Simulation summary

Crystal; System; Functional; Remark; Theoretical intrinsic coercivity from the steepest slope of the polarization-reversal path, forward [MV/cm]; Intrinsic coercive field from max. dE/dP along the path, backward switching [MV/cm]
polar orthorhombic HfO₂ (space group Pca2₁); stress-free, uniform polarization reversal through the tetragonal structure; DFT (LDA); "the same calculation in r2SCAN+rVV10 missed its lab check; real films switch at far lower fields"; 19.7; 19.6
polar orthorhombic (Pca21) Hf₀.₅Zr₀.₅O₂ with Mn on 3.12% of the cation sites and compensating vacancies on 1.56% of the O sites; zero external stress, one special quasi-random Zr₁₆Hf₁₅MnO₆₃ cell, domain-wall-free switching with interchange of the spacer and polar layers; DFT-r2SCAN; "the same calculation in r2SCAN+rVV10 missed its lab check; another path to the same state is lower; real films switch at far lower fields"; 14.5; 12.3
polar orthorhombic (Pca21) Hf₀.₅Zr₀.₅O₂ with Lu on 6.25% of the cation sites and compensating vacancies on 1.56% of the O sites; unstressed, one Hf₁₅Zr₁₅Lu₂O₆₃ SQS, uniform polarization inversion, polar → tetragonal → reversed polar; r2SCAN+rVV10; "this method missed its lab check; real films switch at far lower fields"; 11.0; 9.6
polar orthorhombic (Pca21) HfO2 with Sc on 6.25% of the cation sites, compensating vacancies on 1.56% of the O sites and uncompensated vacancies on 1.56% of the O sites; stress-free, one quasi-random Hf30Sc2O62 cell, uniform polarization reversal with oxygen crossing the cation planes, through Pbcm; DFT (LDA); "the same calculation in r2SCAN+rVV10 missed its lab check; real films switch at far lower fields"; 18.2; 17.6
boron-doped wurtzite AlN (8.33% of cation sites) with dopants only in alternate basal planes; zero stress, Al₄₄B₄N₄₈ supercell, homogeneous polarization switching via the layered hexagonal phase; DFT-r2SCAN; "the same calculation in r2SCAN+rVV10 missed its lab check; real films switch at far lower fields"; 33.7; 33.7
Sc- and F-doped o-Hf₀.₅Zr₀.₅O₂ (Pca2₁), Sc on 6.25% of cation sites and F on 3.12% of anion sites; cell relaxed to zero stress, single Hf₁₅Zr₁₅Sc₂O₆₂F₂ SQS, all units switched together through Pbcm, oxygen penetrating the cation planes; DFT-r2SCAN; "the same calculation in r2SCAN+rVV10 missed its lab check; real films switch at far lower fields"; 15.8; 15.7
Ti-doped polar orthorhombic HfO₂ (Pca2₁) with Ti on 6.25% of cation sites; (111)-oriented film at +1% epitaxial strain, biaxial, one Hf₃₀Ti₂O₆₄ special quasirandom structure, uniform switching through the Pbcm phase, oxygen ions passing through the cation planes; DFT-r2SCAN; "the same calculation in r2SCAN+rVV10 missed its lab check; real films switch at far lower fields"; 17.2; 17.9
Pca2_1 HfO₂:Sn with 6.25% Sn on the cation sublattice and 3.12% uncompensated O vacancies on the O sublattice; zero external stress, one special quasi-random Hf₃₀Sn₂O₆₂ cell, domain-wall-free switching with interchange of the spacer and polar layers; r2SCAN+rVV10; "this method missed its lab check; another path to the same state is lower; real films switch at far lower fields"; 15.2; 10.1
Ti-doped polar orthorhombic ZrO₂ (Pca2₁) with Ti on 6.25% of cation sites; (111)-oriented film at -3% epitaxial strain, biaxial, one Zr₃₀Ti₂O₆₄ special quasirandom structure, uniform switching in which polar layers become spacers and vice versa; r2SCAN+rVV10; "this method missed its lab check; the path passes a structure below both polar states; real films switch at far lower fields"; 10.1; 10.0
polar orthorhombic (Pca21) ZrO2 with Y on 3.12% of the cation sites, Ga on 3.12% of the cation sites and compensating vacancies on 1.56% of the O sites; stress-free, one quasi-random Zr30YGaO63 cell, uniform polarization reversal with the polar and spacer layers swapping roles; r2SCAN+rVV10; "this method missed its lab check; real films switch at far lower fields"; 6.9; 5.6
polar orthorhombic (Pca21) Hf0.5Zr0.5O2 with Ga on 12.5% of the cation sites and Ta on 12.5% of the cation sites; stress-free, one quasi-random Hf12Zr12Ga4Ta4O64 cell, uniform polarization reversal through the tetragonal structure; DFT-PBEsol; "the same calculation in r2SCAN+rVV10 missed its lab check; the tetragonal structure is distorted; real films switch at far lower fields"; 6.2; 29.2
polar orthorhombic (Pca21) Hf0.5Zr0.5O2 with Gd on 3.12% of the cation sites and Ta on 3.12% of the cation sites; stress-free, one quasi-random Hf15Zr15GdTaO64 cell, uniform polarization reversal through the tetragonal structure; DFT-r2SCAN; "the same calculation in r2SCAN+rVV10 missed its lab check; real films switch at far lower fields"; 13.6; 13.1
vacancy-compensated Zn-doped wurtzite Al₀.₇₅Sc₀.₂₅N (Zn on 6.25% of cation sites, vacancies on 2.08% of N sites); zero stress, one Al₃₃Sc₁₂Zn₃N₄₇ SQS supercell, coherent switching path through the planar layered-hexagonal structure; DFT (LDA); "the same calculation in r2SCAN+rVV10 missed its lab check; real films switch at far lower fields"; 12.9; 12.2
wurtzite-type ZnO with magnesium substituted on 16.7% of the cation sites; zero stress, one Zn₄₀Mg₈O₄₈ SQS supercell, coherent switching path through the planar layered-hexagonal structure; DFT (LDA); "the same calculation in r2SCAN+rVV10 missed its lab check; real films switch at far lower fields"; 16.4; 16.5
vacancy-compensated Be-doped wurtzite GaN (Be on 18.8% of cation sites, vacancies on 6.25% of N sites); zero stress, one Ga₃₉Be₉N₄₅ SQS supercell, coherent switching path through the planar layered-hexagonal structure; DFT-r2SCAN; "the same calculation in r2SCAN+rVV10 missed its lab check; real films switch at far lower fields"; 48.0; 43.7
polar orthorhombic (Pca21) Hf0.5Zr0.5O2 with Pb on 3.12% of the cation sites and compensating vacancies on 1.56% of the O sites; stress-free, one quasi-random Zr16Hf15PbO63 cell, uniform polarization reversal with the polar and spacer layers swapping roles; DFT-r2SCAN; "the same calculation in r2SCAN+rVV10 missed its lab check; another path to the same state is lower; real films switch at far lower fields"; 12.2; 10.8